* RbKO in R-3m: PBEsol direction-averaged n(0) 1.844
* LiYTe₂ in P3m1: PBEsol direction-averaged n(0) 2.752
* Sn₆SiO₈ in F-43m, sheared by +2.25% between the [110] and [001] axes: r2SCAN (remark: doubtful: the cells may differ in a second way, such as a distortion that only some of them made, so their differences needn't come from the stated change) direction-averaged n(0) 2.221
* ScGa5N6 in P-4m2: PBEsol direction-averaged n(0) 2.494
* Y₂VPO₈ in I-4m2: PBEsol direction-averaged n(0) 1.959, birefringence (n_e − n_o) 0.179
* SrCaO₂ in I4₁/amd: PBEsol direction-averaged n(0) 1.969, birefringence (n_e − n_o) 0.001
* Ba₂PtSe in R-3m: PBEsol direction-averaged n(0) 2.818